Computed values

Task: estimate the PBEsol result for RbKCl4 (space group P-1).
Answer: mass density 2.225 g/cm^3, mean NN distance 2.671 Å, length of lattice vector a 6.337 Å, cell length b 6.339 Å, cell length c 10.15 Å and mean interatomic distance between potassium and its 7 nearest neighbouring atoms 3.240 Å

Q: What does HSE06 give for In2AlGa3P4As2 (space group C2)?
A: The mass density is 4.467 g/cm^3, the mean NN distance is 2.428 Å, the length of lattice vector a is 5.667 Å, the cell length b is 17.12 Å, the cell length c is 5.667 Å and the conventional unit cell angle β is 90.18 degrees.

Task: estimate the r2SCAN result for Pb4HgSe5 (space group C2/m).
Answer: mass density 8.328 g/cm^3, mean NN distance 2.971 Å, length of lattice vector a 14.30 Å, cell length b 4.280 Å, cell length c 10.52 Å and conventional unit cell angle β 118.1 degrees

When SbNbO4 (stibiocolumbite, Pna21) is measured, the density is 5.68 g/cm³ (calculated from unit cell, X-ray).
Q: What does HSE06 give for SbNbO4 (space group C2/c)?
A: The mass density is 5.893 g/cm^3, the mean NN distance is 1.977 Å, the length of lattice vector a is 6.982 Å, the cell length b is 11.21 Å, the cell length c is 4.953 Å and the conventional unit cell angle β is 125.9 degrees.

Task: estimate the r2SCAN result for NbV2W9 (space group Immm).
Answer: mass density 16.41 g/cm^3, mean NN distance 2.700 Å, length of lattice vector a 4.453 Å, cell length b 6.298 Å, cell length c 13.35 Å and mean interatomic distance between vanadium and its 8 nearest neighbouring atoms 2.715 Å

Q: What does r2SCAN give for Sc4Hf4BiAs3 (space group I4mm)?
A: The mass density is 8.785 g/cm^3, the mean NN distance is 2.834 Å, the length of lattice vector a is 5.748 Å, the cell length c is 15.19 Å, the mean interatomic distance between bismuth and its 9 nearest neighbouring atoms is 2.965 Å and the mean interatomic distance between arsenic and its 9 nearest neighbouring atoms is 2.898 Å.

Task: estimate the r2SCAN result for Ti6CrIr5 (space group Cmmm).
Answer: mass density 12.30 g/cm^3, mean NN distance 2.643 Å, length of lattice vector a 4.257 Å, cell length b 12.77 Å, cell length c 6.454 Å and mean interatomic distance between iridium and its 8 nearest neighbouring atoms 2.680 Å

Task: estimate the PBEsol result for Mn4Pd8MgInBi2 (space group C2/m).
Answer: mass density 10.40 g/cm^3, mean NN distance 2.679 Å, length of lattice vector a 15.14 Å, cell length b 4.479 Å, cell length c 7.782 Å and conventional unit cell angle β 99.74 degrees

Q: What does r2SCAN give for LaPd4Pt2Sb (space group P-4m2)?
A: The mass density is 12.75 g/cm^3, the mean NN distance is 2.842 Å, the mean interatomic distance between palladium and its 12 nearest neighbouring atoms is 2.917 Å and the mean interatomic distance between platinum and its 12 nearest neighbouring atoms is 2.917 Å.

Q: What does r2SCAN give for CuAg3 (space group P63/mmc)?
A: The mass density is 10.07 g/cm^3, the mean NN distance is 2.790 Å, the length of lattice vector a is 5.669 Å, the cell length c is 4.590 Å, the mean interatomic distance between silver and its 12 nearest neighbouring atoms is 2.829 Å and the mean interatomic distance between copper and its 12 nearest neighbouring atoms is 2.818 Å.

Q: What does r2SCAN give for BiSb2As5Te6 (space group Pm)?
A: The mass density is 6.357 g/cm^3, the mean NN distance is 2.773 Å, the length of lattice vector a is 7.133 Å, the cell length b is 4.141 Å, the cell length c is 14.33 Å and the conventional unit cell angle β is 100.6 degrees.

Task: estimate the r2SCAN+D3(BJ) result for Pd4SeS7 (space group P3m1).
Answer: mass density 5.709 g/cm^3, mean NN distance 2.400 Å, length of lattice vector a 7.159 Å, cell length c 4.777 Å, mean interatomic distance between selenium and its 3 nearest neighbouring atoms 2.499 Å and mean interatomic distance between sulfur and its 3 nearest neighbouring atoms 2.396 Å

Task: estimate the r2SCAN result for Ti2NbMo5 (space group I4/mmm).
Answer: mass density 8.727 g/cm^3, mean NN distance 2.744 Å, length of lattice vector a 6.333 Å, cell length c 6.342 Å, mean interatomic distance between titanium and its 8 nearest neighbouring atoms 2.744 Å and mean interatomic distance between niobium and its 8 nearest neighbouring atoms 2.744 Å

Task: estimate the r2SCAN result for Ba3Au3In6Si2Ge (space group Fmm2).
Answer: mass density 7.910 g/cm^3, mean NN distance 2.828 Å, length of lattice vector a 6.622 Å, cell length b 19.86 Å, cell length c 11.62 Å and average distance between each Ge atom and its closest neighbour 2.569 Å

Q: What does r2SCAN give for Y4AsP2Sb (space group Cmmm)?
A: The mass density is 5.078 g/cm^3, the mean NN distance is 2.897 Å, the length of lattice vector a is 8.295 Å, the cell length b is 11.72 Å, the cell length c is 4.133 Å and the mean interatomic distance between arsenic and its 6 nearest neighbouring atoms is 2.866 Å.

Q: What does r2SCAN give for Hf4Pd2Ag3Au3 (space group I4mm)?
A: The mass density is 14.27 g/cm^3, the mean NN distance is 2.831 Å, the length of lattice vector a is 4.958 Å, the cell length c is 17.43 Å, the mean interatomic distance between gold and its 10 nearest neighbouring atoms is 2.896 Å and the mean interatomic distance between silver and its 10 nearest neighbouring atoms is 2.883 Å.